low-density amorphous structure of InGaZnO₄ at 4.75 grams per cubic centimetre, Ga atom (bonded to 4 O at 1.83 to 1.88 Å) (the lower in coupling of 2 such), quenched sample no. 3, free of defects | r2SCAN with semicore states (remark: such values missed their lab check; a learned potential made the glass) | ⁷¹Ga quadrupolar coupling constant C_Q -10.7 MHz